Simulation summary

Cu2InGaTe2Se2 (Fmm2, no. 42) | r2SCAN | formation energy: -0.4 eV per atom
ordered Zr0.5Ti0.5B2 (Immm, no. 71) | PET-MAD-S 1.6 (machine-learned potential) | formation energy: -1.1 eV per atom
Ta2NbAu6 (R-3m) | PET-MAD-S 1.6 (machine-learned potential) | formation energy: -0.1 eV per atom
ScCo2Al (Fm-3m, no. 225) | r2SCAN | lowest ω_opt(Γ) (< 0 if imaginary): 234.3 cm⁻¹
SrSi (R-3m, no. 166) | r2SCAN | bulk resistivity at room temperature: 16 μΩ cm
Nb3Pd2 (I4/mmm, no. 139), (001) biaxial strain, ε = -1.5% | PET-OMat-S (machine-learned potential) | mean atomic volume: 17 Å3/atom
InNbS4 (P2/c, no. 13) | r2SCAN+D3(BJ)-ATM (remark: doubtful) | electron band mass: 0.49 m_e
Ca2Ir2Ag (Immm, no. 71) | rev-vdW-DF2 | calculated bandgap: 0.0 eV
Ca3Ga2Sb4 (C2/c) | MACE-MPA-0 (machine-learned potential) | mean atomic volume: 30 Å3/atom
V2Mo (P-3m1, no. 164) | PBEsol | elastic stiffness constant C13: 189.9 GPa | elastic stiffness constant C33: 285.3 GPa | elastic stiffness constant C44: 81.45 GPa | direction-averaged Drude plasma frequency: 6.257 eV | Drude ħω_p (ab-plane component): 6.374 eV | Drude plasma frequency for light polarized along c: 6.016 eV
wurtzite CdTe (P6_3mc, no. 186), (11-20) biaxial strain, ε = +3% | PBEsol | E(ε) − E(0): 12.08 meV/atom | direction-averaged in-plane stress σip (positive for tension): 1.891 GPa
LiTiRhGe (F-43m, no. 216) | RPA@r2SCAN | formation energy: -0.7 eV per atom
H6O2ICl (R3m) | PET-MAD-S 1.6+D3(BJ) (machine-learned potential) (remark: without LO-TO splitting) | highest-frequency Γ mode without LO–TO splitting: 3014 cm⁻¹
ordered AlP0.5Sb0.5 (Pmn2_1, no. 31) | WC | calculated lowest direct band-gap energy E_dir: 0.435 eV
LaPt2Al2B (P4/mmm, no. 123) | HSE06 (remark: doubtful: it includes the strain energy of another functional's geometry) | formation energy: -0.8 eV per atom
V2MoO8 (Cmm2, no. 35) | TASK | calculated lowest direct band-gap energy E_dir: 2.017 eV